* rhombohedral HoLiSe₂ in R-3m, no. 166: r2SCAN+rVV10 volume per atom 22.5 Å3/atom
* monoclinic O₆Sr₃W(100) in P2₁/c, no. 14: r2SCAN meta-GGA surface energy σ 0.96 J/m²
* CsRbZrTe3 in P21/c, (100) surface: r2SCAN meta-GGA surface energy σ 0.17 J/m²
* hexagonal AlGaTm in P-6m2, no. 187: isotropic Eliashberg theory in r2SCAN superconducting transition temperature from isotropic Eliashberg theory 0.3 K
* cubic CoGe₂ in Fm-3m, no. 225: r2SCAN, from the Fermi surface directionally averaged Drude plasma energy 5.73 eV
* monoclinic AgCdInS₃ in Cm, no. 8: HSE06 hybrid DFT calculated min. direct gap 1.26 eV
* monoclinic CuPd₃Zn₅ in C2/m, no. 12: r2SCAN meta-GGA total magnetic moment per atom 0.00 μ_B/atom
* monoclinic Nb₄Ni₂₈Ta₅ in P2₁/m, no. 11: r2SCAN meta-GGA B0 237 GPa
* HgZnSi2As4 in I-4: HSEsol static εr 13.9
* tetragonal B₂Mo₃(201) in P4/mbm, no. 127: r2SCAN meta-GGA surface energy σ 2.82 J/m²
* monoclinic N₅Ta₂Ti₂ in C2/m, no. 12: r2SCAN meta-GGA formation energy per atom -1.54 eV/atom
* tetragonal Al₂Cu₂Ga₇GeW₄ in P-42m, no. 111: r2SCAN meta-GGA total magnetic moment per atom 0.00 μ_B/atom
* NiPt2In6 in I4/mmm: r2SCAN meta-GGA average interband ε2 from 800 to 2500 nm 21.3, average C_abs/V of a small sphere in water (λ = 700–1350 nm) 3.2 μm² per μm³, average C_abs/V of a small sphere in water (λ = 400–700 nm) 20.7 μm² per μm³
* trigonal MoP₃Si in P-3m1, no. 164: HSE06 hybrid DFT calculated Eg 1.08 eV
* MnCrVO6 in P-421m: HSEsol formation energy per atom -2.16 eV/atom
* TiAl3-type Ni₃Ta, spin-orbit: if heavy: Ziman's formula (on r2SCAN's electron-phonon coupling, with PBEsol's spin-orbit correction) temperature coefficient of the phonon-limited resistivity at 300 K (r2SCAN, with any spin-orbit correction) 0.374 % per K
* LiTiO2 in Fd-3m: r2SCAN meta-GGA average C_abs/V of a small sphere in water (λ = 700–1350 nm) 24.8 μm² per μm³, average C_abs/V of a small sphere in water (λ = 400–700 nm) 13.4 μm² per μm³
* trigonal AsCuNb₂S₂ in P-3m1, no. 164: r2SCAN meta-GGA formation energy per atom -0.74 eV/atom
* tetragonal Al₄Si in I4/m, no. 87: r2SCAN meta-GGA current spin polarization P (majority minus minority) 0.00 %, lowest plasma frequency ωp along any direction 11.30 eV, ħω_p (largest principal component) 11.39 eV, product of bulk resistivity and electron mean free path 5.5 10⁻¹⁶ Ω m², best-axis ρλ product 5.5 10⁻¹⁶ Ω m², resistivity times electron mean free path along the axis where the product is largest 5.5 10⁻¹⁶ Ω m²
* orthorhombic CoO₄RhZn in Imma, no. 74: r2SCAN meta-GGA total magnetic moment per atom 0.00 μ_B/atom
* cubic Cu₃TaTe₄ in P-43m, no. 215, temperature: 300, bands: hse06, carriers: holes, doping: 19: AMSET without the carriers' screening of phonons (r2SCAN's bands fitted to HSE06's, with spin-orbit coupling) AMSET-predicted Seebeck coefficient α at nh = 10¹⁹ cm⁻³ and T = 300 K 262 μV/K, maximum p-type power factor at 300 K from AMSET 25.8 μW/(cm K²), AMSET best-axis power factor S²σ at optimal hole doping at 300 K 25.8 μW/(cm K²), p-type power factor anisotropy at 300 K (AMSET, best-axis peak over worst-axis value at the same doping) 1.0, p-type zT_max at 300 K for an assumed κ_lat 0.58
* rhombohedral NaO₃V in R-3, no. 148: r2SCAN+rVV10 shear modulus of elasticity 50 GPa, Young's modulus 127 GPa
* tetragonal MgN₂Zr in I4₁/amd, no. 141: r2SCAN meta-GGA total magnetic moment per atom 0.00 μ_B/atom
* orthorhombic B₁₂FeRu₅ in Pmm2, no. 25: r2SCAN meta-GGA shear modulus of elasticity 171 GPa, Young's modulus 424 GPa
* rhombohedral C₅Mo₃SiZr₃ in R3m, no. 160: r2SCAN meta-GGA relative spread of the superconducting gap Δk across the Fermi surface in r2SCAN 106 %, r2SCAN superconducting coherence length in the clean limit 54 nm, defect-free London length λL with the r2SCAN functional 106 nm, r2SCAN product λ⟨ω²⟩ of EPC constant and mean square phonon frequency 702 meV², Allen–Dynes logarithmic average frequency 23.2 meV
* monoclinic Cu₂O₄SnZn in C2/m, no. 12, temperature: 600, bands: hse06, doping: 21: r2SCAN's bands fitted to HSE06's (with spin-orbit coupling) HSE06+SOC band gap of the bands used (negative for band overlap) 1.81 eV
* orthorhombic AgBaDyTe₃ in Cmcm, no. 63, temperature: 300: HSE06 hybrid DFT lattice thermal conductivity along the most conductive direction at 300 K from the Boltzmann transport equation with HSE06 1.56 W/m-K, direction-averaged LTC in the isotopically pure limit at 300 K (phonon BTE at the HSE06 level) 1.07 W/m-K, HSE06-BTE ratio of four-phonon to total scattering for heat-conducting modes at T = 300 K 12.6 %, thermal-conductivity-weighted median phonon mean free path at 300 K from HSE06 BTE calculations 15.5 nm, BTE-calculated a-axis lattice thermal conductivity κL at T = 300 K at the HSE06 level 1.56 W/m-K, HSE06 phonon thermal conductivity in the b direction at 300 K from Boltzmann transport theory 0.72 W/m-K
* cubic P₄Sn₃ in P-43m, no. 215: a fit to the RPA's screening (on r2SCAN's bands) range-separation parameter of the model dielectric function 1.20 Å⁻¹
* trigonal I₆Te₇Tl₂W₃ in P31m, no. 157: r2SCAN+rVV10 formation energy per atom -0.17 eV/atom
* Nd5Bi3 in P63/mcm: r2SCAN+rVV10 shear modulus of elasticity 32 GPa, Young's modulus 81 GPa
* triclinic AgHgInS₃SeZn in P1, no. 1: r2SCAN meta-GGA formation energy per atom -0.57 eV/atom
* tetragonal AgAu₂NbTe₄ in P-42m, no. 111, temperature: 900, bands: hse06, carriers: electrons, doping: 19: strained cells' stresses (r2SCAN+rVV10) longitudinal elastic constant cl (input to AMSET) 51 GPa